Formula & System & Method & Remark & ΔE$_B$(Ta 4f) relative to TaF$_5$ vapor (solid referred to the Fermi level, vapor to the vacuum level) [eV] & Ta 4f XPS peak shift on the binding-energy scale, measured from the mean position inside the defect-free electrode [eV] \\
\hline
a-Al$_2$O$_3$ between two TaN(001) contacts (4.8 extra O/nm²) & Ta atom (bonded to 1 O at 2.03 Å and 4 N at 2.15 to 2.27 Å; 2.3 Å from the defect's centre; in the electrode's outer plane) at an N vacancy (in the electrode's outer plane) in a stack & r2SCAN ΔSCF & atoms' shifts narrowly missed their lab check; one small model of the interface; the stack has a lower, rebuilt form & -11.95 & -0.21 \\